DFT results

With harmonic transition-state theory on RPBE//rev-vdW-DF2, we obtain for O₂* → 2 O* on acac-precovered Ir(111) (3.1 acac/nm²) (1.61 nm² cell, acac: acetylacetonate) (remark: the layer rearranges into a lower form than its reference; the layer has a lower arrangement that the search missed; the barrier may be far too high, as the path may not begin at the reactant's lowest pose; counts from the reactant's rearranged layer; the top may be too high, as its layer is in a higher form than the reactant's; the search may have missed a lower arrangement of the layer) a log10 k_b (s⁻¹ per site, unit coverages) at 300 °C of -5.7.

Calculations on the reaction cyclo[CH(CH(CH3)2)CH2CH2CH(CH3)CH2CH2]* → cyclo[C(CH(CH3)2)CH2CH2CH(CH3)CH2CH2]* + H* on Ru(10-15) with harmonic transition-state theory on RPBE//rev-vdW-DF2 yield a log10 k_b (s⁻¹ per site, unit coverages) at 300 °C of 5.6 and a log10 of the reaction probability per gas-surface collision at 300 °C of -15.7.